Calculated properties

When the reactant-complex minimum on the gas-phase potential energy surface for the protolysis PtF6 + HN(CH3)2 → Pt(N(CH3)2)F5 + HF (on the triplet surface) is calculated with ωB97M-V//ωB97X-D3(BJ) (remark: not checked against measurements; strong spin-orbit coupling is left out), the H_rel (298 K, separated reactants as zero) is -294.7 kJ mol⁻¹.
When gaseous pyrazole is calculated with binary-encounter-Bethe (BEB) theory on G0W0 levels//ωB97X-D3(BJ) (remark: this method missed its lab check), the maximum total electron-impact ionization cross section is 11.0 Å².